Calculated properties

A (010) slab of AuCuNi3Sn2 [Cm] (slab thickness = 7.8 Å) was studied in DFT-r2SCAN, where its mean distance to the nearest neighbour equals 2.451 Å, its distance between the film's outermost nuclei equals 6.201 Å and its shortest distance between two atoms equals 2.364 Å.
A (100) slab of ScSeS [P2_1] (slab thickness = 3.7 Å) was studied in DFT-r2SCAN, where its mean distance to the nearest neighbour equals 2.459 Å, its distance between the film's outermost nuclei equals 2.602 Å and its shortest distance between two atoms equals 2.373 Å.
Within DFT-r2SCAN, a (110) slab of Pt5Ag4 [I4/mmm] (slab thickness = 12.0 Å) is found to have a mean distance to the nearest neighbour of 2.753 Å, a distance between the film's outermost nuclei of 10.26 Å and a shortest distance between two atoms of 2.681 Å.
A (311) slab of L12 Fe3Ga [Pm-3m] (slab thickness = 6.5 Å) was studied in DFT-r2SCAN, where its mean distance to the nearest neighbour equals 2.477 Å, its distance between the film's outermost nuclei equals 5.558 Å and its shortest distance between two atoms equals 2.445 Å.
An ultrathin sheet of MgSn2O3 [Pmm2] (number of layers: 2) was studied in HSE06+D3, where its mean distance to the nearest neighbour equals 2.064 Å, its height between the outermost atoms equals 7.268 Å and its mean spacing of the layers equals 4.954 Å.
A (101) slab of rutile-type IrO2 (slab thickness = 7.7 Å) was studied in DFT-r2SCAN, where its mean distance to the nearest neighbour equals 1.929 Å, its distance between the film's outermost nuclei equals 6.634 Å and its shortest distance between two atoms equals 1.877 Å.
Within DFT-r2SCAN, the (100) surface of Ca4Sb2N [I4/mmm] (4.7 Å film) is found to have a mean distance to the nearest neighbour of 2.611 Å, a distance between the film's outermost nuclei of 3.206 Å and a shortest distance between two atoms of 2.345 Å.
Within DFT-r2SCAN, the (001) surface of YZn3 [Pnma] (14.9 Å film) is found to have a mean distance to the nearest neighbour of 2.637 Å, a distance between the film's outermost nuclei of 13.11 Å and a shortest distance between two atoms of 2.508 Å.
A (11-20) slab of NiF3 [R-3] (slab thickness = 7.2 Å) was studied in DFT-PBEsol, where its mean distance to the nearest neighbour equals 1.797 Å, its distance between the film's outermost nuclei equals 6.945 Å and its shortest distance between two atoms equals 1.721 Å.
Within DFT-r2SCAN, a (10-11) slab of La2CuAl6Si4 [R-3m] (slab thickness = 3.6 Å) is found to have a mean distance to the nearest neighbour of 2.518 Å, a distance between the film's outermost nuclei of 4.817 Å and a shortest distance between two atoms of 2.391 Å.
Within DFT-r2SCAN, a (001) slab of CaRuO3 [Pnma] (slab thickness = 7.9 Å) is found to have a mean distance to the nearest neighbour of 2.004 Å, a distance between the film's outermost nuclei of 7.140 Å and a shortest distance between two atoms of 1.838 Å.
Within DFT-r2SCAN, the (010) surface of V11Cr [Cmmm] (6.3 Å film) is found to have a mean distance to the nearest neighbour of 2.493 Å, a distance between the film's outermost nuclei of 4.128 Å and a shortest distance between two atoms of 2.461 Å.
Within DFT-r2SCAN, a (110) slab of TaRu5Si4 [P4/mmm] (slab thickness = 4.1 Å) is found to have a mean distance to the nearest neighbour of 2.488 Å, a distance between the film's outermost nuclei of 2.316 Å and a shortest distance between two atoms of 2.449 Å.
The (100) surface of LaNbPO [P4/nmm] (10.0 Å film) was studied in DFT-r2SCAN, where its mean distance to the nearest neighbour equals 2.398 Å, its distance between the film's outermost nuclei equals 8.185 Å and its shortest distance between two atoms equals 2.246 Å.
A (110) slab of Sr3PbTe4 [P4/mmm] (slab thickness = 16.4 Å) was studied in DFT-HSE06, where its mean distance to the nearest neighbour equals 3.258 Å, its distance between the film's outermost nuclei equals 13.48 Å and its shortest distance between two atoms equals 3.070 Å.
A (10-10) slab of Sc3Cu4Si2 [P-62m] (slab thickness = 21.9 Å) was studied in DFT-r2SCAN, where its mean distance to the nearest neighbour equals 2.519 Å, its distance between the film's outermost nuclei equals 20.96 Å and its shortest distance between two atoms equals 2.422 Å.
A sheet of Ni2SeS3 [P-3m1] (1 layer) was studied in r2SCAN+D3(BJ), where its mean distance to the nearest neighbour equals 2.262 Å, its height between the outermost atoms equals 2.732 Å and its lattice constant a equals 6.679 Å.
Within DFT-HSE06, a (0001) slab of Cs2CeCl6 [P-3m1] (slab thickness = 6.0 Å) is found to have a mean distance to the nearest neighbour of 2.835 Å, a distance between the film's outermost nuclei of 2.953 Å and a shortest distance between two atoms of 2.608 Å.
A (11-20) slab of Cr4GeC2As [P-6m2] (slab thickness = 5.9 Å) was studied in DFT-PBEsol, where its mean distance to the nearest neighbour equals 2.055 Å, its distance between the film's outermost nuclei equals 5.200 Å and its shortest distance between two atoms equals 1.891 Å.
A (010) slab of Ga2Al2PSb3 [Cm] (slab thickness = 8.4 Å) was studied in DFT-HSE06, where its mean distance to the nearest neighbour equals 2.501 Å, its distance between the film's outermost nuclei equals 7.203 Å and its shortest distance between two atoms equals 2.338 Å.
A (10-10) slab of MgAu2AgAl2 [P-3m1] (slab thickness = 11.6 Å) was studied in DFT-r2SCAN, where its mean distance to the nearest neighbour equals 2.639 Å, its distance between the film's outermost nuclei equals 10.21 Å and its shortest distance between two atoms equals 2.525 Å.
Within DFT-r2SCAN, a (001) slab of IrSbP [P2_1/c] (slab thickness = 11.5 Å) is found to have a mean distance to the nearest neighbour of 2.386 Å, a distance between the film's outermost nuclei of 9.868 Å and a shortest distance between two atoms of 2.240 Å.
A (11-20) slab of GaPbIO6 [P312] (slab thickness = 10.3 Å) was studied in DFT-HSE06, where its mean distance to the nearest neighbour equals 1.899 Å, its distance between the film's outermost nuclei equals 10.03 Å and its shortest distance between two atoms equals 1.766 Å.
Within DFT-r2SCAN, the (10-10) surface of CuAuO2 [P63/mmc] (7.7 Å film) is found to have a mean distance to the nearest neighbour of 1.929 Å, a distance between the film's outermost nuclei of 6.853 Å and a shortest distance between two atoms of 1.900 Å.